Calculated properties

Calculations on rhombohedral SbAl4PAs4 in #160 with SCAN yield an atomic volume of 24.1 Å^3/atom.
With LDA, we obtain for RhNi4 in I4/mmm an atomic volume of 10.8 Å^3/atom.